Calculated properties

Compound	Case	Theory	Net spin on the atom (in its Voronoi cell) [electrons]
beta-silicon nitride	B_Si, charge 0, spin 1/2, about Cs symmetry, nucleus: Si with 4 N at 1.73 to 1.75 Å, 4.13 Å from the atom with the most spin, mean of 2 alike	HSE06 hybrid DFT	0.000